Calculated properties

formula; symmetry; case; method; computed energy band gap [eV]
SnGe; P-3m1, trigonal; under 1 GPa; HSE06 hybrid DFT; 0.0
Ga5AlN6; P3m1, trigonal; -; GAM; 2.3